| formula | symmetry | functional | result |
|---|---|---|---|
| ordered Na0.75Li0.25FeO3 | #146 | DFT-r2SCAN | shear modulus 47 GPa; Young's modulus 121 GPa |
| CuFe3O6 | #206 | DFT-HSE06 | calculated band gap 1.6 eV |